When monoclinic MgSb₂F₈ (space group C2/m) is calculated with r2SCAN+rVV10, the average electron effective mass is 1.20 m₀.
We ran DFT (r2SCAN) on BaSrCeZrO6 (space group P-1) and found that its ⟨V_Bader⟩(Ba) is 22.7 Å^3, its ⟨V_Bader⟩(Sr) is 17.6 Å^3, its ⟨V_Bader⟩(Ce) is 15.3 Å^3, its ⟨V_Bader⟩(Zr) is 10.1 Å^3 and its ⟨V_Bader⟩(O) is 14.9 Å^3.